Computed values

Task: estimate the DFT (r2SCAN) result for BaCaSnAsP (Cmc21).
Answer: conduction-band effective mass 0.33 m0

Task: estimate the DFT (PBEsol) result for Al2GeO6Si (P31m).
Answer: conduction-band effective mass 0.45 m0

Q: What does r2SCAN+D3(BJ) give for a 2D sheet of Ga3InSSe3 (Pm) (2 layers)?
A: The conduction-band effective mass is 0.18 m0.

Task: estimate the mBEEF result for Al2AsIn3Sb4 (C2).
Answer: conduction-band effective mass 0.05 m0

Q: What does hybrid DFT (HSE06) give for InAl2PSb2 (Imm2)?
A: The conduction-band effective mass is 0.21 m0.

Task: estimate the HSE12s result for a 2D sheet of cadmium bromide (P63mc) (2 layers).
Answer: conduction-band effective mass 0.32 m0

Task: estimate the DFT (r2SCAN) result for Ge2P3SbZn2 (C2) (remark: doubtful).
Answer: conduction-band effective mass 0.13 m0

Q: What does BLYP give for Mg4Se5Zn (I-4m2)?
A: The conduction-band effective mass is 0.18 m0.

Q: What does TASK give for a sheet of SnAt2 (P63mc) (3 layers)?
A: The conduction-band effective mass is 0.22 m0.

Task: estimate the r2SCAN+D3(BJ) result for a 2D sheet of SSeW (Pm) (2 layers).
Answer: conduction-band effective mass 0.41 m0

Task: estimate the HSE12s result for stannite-type CuGaS4Zn2.
Answer: conduction-band effective mass 0.20 m0

Task: estimate the DFT (LDA) result for Al2GaInS6 (R3).
Answer: conduction-band effective mass 0.15 m0